Computed values

Crystal; Symmetry; Functional; Remark; ω_max(Γ) [cm⁻¹]
Bi2Cl2I3Br; No. 1; HSE06+D3(BJ); without LO-TO splitting; 209
Y4AsP2Te; No. 65; r2SCAN; without LO-TO splitting; 272